Calculated properties

formula; space group; system; method; remark; result
tetragonal SnMg2SiP4; I-4, no. 82; -; r²SCAN; -; hole mass (harmonic mean over directions) 0.446 m_e
tetragonal SnAgCa2; P4/mmm, no. 123; -; HSE06; -; computed band gap 0.00 eV
AuLi4; I4/mmm; -; r²SCAN+SOC; -; density of states within about 0.2 eV of the Fermi level 0.333 states/eV per atom
triclinic SnZrTiWS8; P-1, no. 2; -; HSE06; -; computed band gap 0.00 eV
monoclinic Nb4Se3S5; Cm, no. 8; -; rVV10; -; "lattice constant a 11.95 Å; lattice constant b 6.901 Å; lattice constant c 6.108 Å; density 5.069 g/cm³; mean distance to the nearest neighbour 2.537 Å; β of the conventional cell 90.75 °"
trigonal Pt3S2Se4; P-3m1, no. 164; -; rVV10; -; bulk modulus 52 GPa
orthorhombic AlWNb; Fmm2, no. 42; -; MACE-MPA-0 (machine-learned potential); -; "shear modulus (Hill average) 73.84 GPa; Young's modulus (Hill average) 194.9 GPa; Poisson's ratio (Hill average) 0.320; longitudinal speed of sound in a polycrystal 5.209 km/s; transverse speed of sound in a polycrystal 2.682 km/s; elastic Debye temperature 352.1 K"
rhombohedral AlScN2; R3m, no. 160; -; LAK; doubtful: it includes the strain energy of another functional's geometry; formation energy -1.57 eV per atom
tetragonal InAlLa2Mg4O2; I4/mmm, no. 139; -; vdW-DF-C09; -; density of states within about 0.2 eV of the Fermi level 0.242 states/eV per atom
CdSnBr6; R-3; -; SevenNet-l3i5 (machine-learned potential); -; "shear modulus (Hill average) 8.20 GPa; Young's modulus (Hill average) 21.27 GPa; elastic constant C11 23.35 GPa; elastic constant C12 8.94 GPa; elastic constant C13 15.91 GPa; elastic constant C33 41.81 GPa"
monoclinic Rb3KGe2As4; Cm, no. 8; -; GGA-PBEsol; doubtful; static dielectric constant 11.9
orthorhombic MoW2Ta; Imm2, no. 44; -; MACE-MPA-0 (machine-learned potential); -; bulk modulus 329 GPa
orthorhombic dicalcium cuprate; Immm, no. 71; uniaxially strained by +1.5% along [001]; HSE06; -; "density of states within about 0.2 eV of the Fermi level 0.090 states/eV per atom; energy relative to the unstrained cell 1.657 meV/atom; uniaxial stress, positive in tension 2.791 GPa"
Hg2SiTe4; I-42m; -; HSE06; -; computed smallest direct gap 1.393 eV
rhombohedral RhAgS2; R-3m, no. 166; in the AuRhS2 lattice; HSE06; -; computed smallest direct gap 2.334 eV
triclinic SnInAgTe3Se; P1, no. 1; -; HSE06; -; computed smallest direct gap 1.386 eV